Calculated properties

Within DFT (LDA), SnGe2Te3 (space group Cm, no. 8) (remark: doubtful: it includes the strain energy of another functional's geometry) is found to have an E_f of -0.1 eV/atom. Zn2PtAg (space group P4/mmm, no. 123) was studied in DFT-r2SCAN, where its E_f equals -0.3 eV/atom. Within r²SCAN+rVV10, Sn3Se4Te2 (space group P-3m1) is found to have an E_f of -0.3 eV/atom. Within optB88-vdW, BAl4Sb3As2 (space group R3m) (remark: doubtful: it includes the strain energy of another functional's geometry) is found to have an E_f of 0.0 eV/atom. Pd3Al (space group P63/mmc) was studied in SCAN (remark: doubtful: it includes the strain energy of another functional's geometry), where its E_f equals -0.7 eV/atom. HgCdSSe (space group P6_3mc, no. 186) was studied in SCAN, where its E_f equals -0.4 eV/atom. Within MACE-MPA-0+D3(BJ) (machine-learned potential), Mg4Pb2Se5S (space group C2/m) is found to have an E_f of -1.1 eV/atom. AlB3P2Sb2 (space group Cmm2, no. 35) was studied in DFT (LDA), where its E_f equals 0.2 eV/atom. Within r²SCAN+rVV10, Co5IrNi2Si4 (space group I-42m, no. 121) is found to have an E_f of -0.2 eV/atom. RbAcTe2 (space group P6_3/mmc, no. 194) was studied in r²SCAN+D4+SOC, where its E_f equals -1.8 eV/atom. Zn2HfO4 (space group Cmmm) was studied in DFT (LDA) (remark: doubtful: it includes the strain energy of another functional's geometry), where its E_f equals -2.6 eV/atom. Within MACE-MPA-0 (machine-learned potential), HfPd3Zn2 (space group P4/mmm, no. 123) is found to have an E_f of -0.6 eV/atom. Al2SbBi (space group I-42d, no. 122) was studied in DFT-r2SCAN, where its E_f equals -0.1 eV/atom. Within DFT-r2SCAN, LiCo2Si (space group Fm-3m, no. 225) is found to have an E_f of -0.3 eV/atom. TaAgAl2 (space group P4/mmm) was studied in PET-OMat-S (machine-learned potential), where its E_f equals -0.1 eV/atom. RbCs2K2F5 (space group C2/m) was studied in DFT-PBEsol, where its E_f equals -2.7 eV/atom.